crystal & symmetry & theory & absorptive part ε$_2$ of the interband dielectric function averaged from 800 to 2500 nm \\
\hline
orthorhombic WTa & Cmme, no. 67 & r2SCAN meta-GGA & 30 \\
tetragonal GaPtIrMn & I$\bar{4}$m2, no. 119 & r2SCAN meta-GGA & 31 \\
tetragonal Pt$_4$Pd$_3$Ti & I4/mmm, no. 139 & r2SCAN meta-GGA & 69 \\
tetragonal InZrSc$_2$O & P4/mmm, no. 123 & r2SCAN meta-GGA & 23 \\
tetragonal InAu$_5$Mg$_4$ & P4/mmm, no. 123 & r2SCAN meta-GGA & 47 \\
tetragonal Rh$_4$Fe$_3$Ti & P4/mmm, no. 123 & r2SCAN meta-GGA & 28 \\
orthorhombic Co$_2$ScSi$_4$ & Pnma, no. 62 & r2SCAN meta-GGA & 20 \\
orthorhombic AlSc$_3$C$_4$ & Immm, no. 71 & r2SCAN meta-GGA & 20 \\
tetragonal Co$_5$Zr$_4$Mg & P4/mmm, no. 123 & r2SCAN meta-GGA & 28 \\
Ru2Si & Pnma & r2SCAN meta-GGA & 50 \\
hexagonal PtCa$_2$ & P$\bar{6}$2m, no. 189 & r2SCAN meta-GGA & 35 \\
hexagonal Ru$_7$Mo & P$\bar{6}$m2, no. 187 & r2SCAN meta-GGA & 63 \\
orthorhombic Zn$_{10}$ScCa & Pmmm, no. 47 & r2SCAN meta-GGA & 27 \\
NdPtSb & P63mc & r2SCAN meta-GGA & 19 \\
tetragonal VTiSb & I4/mmm, no. 139 & r2SCAN meta-GGA & 34 \\
orthorhombic Zn$_2$Au$_4$Y$_3$ & Amm2, no. 38 & r2SCAN meta-GGA & 36 \\
orthorhombic V$_2$NbSi & Cmcm, no. 63 & r2SCAN meta-GGA & 41 \\
ZrIn3 & I4/mmm & r2SCAN meta-GGA & 16 \\
tetragonal Al$_3$BaSi & I4mm, no. 107 & r2SCAN meta-GGA & 27 \\
tetragonal B2C2Er & P4/mbm, no. 127 & r2SCAN meta-GGA & 8.2 \\
tetragonal ZnZrMg$_2$ & P4mm, no. 99 & r2SCAN meta-GGA & 35 \\
CaNi2Si2 & I4/mmm & r2SCAN meta-GGA & 27 \\
tetragonal Pt$_2$NiTi & I4/mmm, no. 139 & r2SCAN meta-GGA & 33 \\
Ba2Ir2Sn2N & C2/m & r2SCAN meta-GGA & 15 \\